DFT results

Within r2SCAN meta-GGA, diffusion of the Ti vacancy along the (101) twin boundary in C54 TiSi2 (with a the shortest axis and c the longest) (remark: not checked against measurements) is found to have a ΔE_seg (reference: same defect in bulk TiSi₂, negative = segregation favored) of -0.62 eV.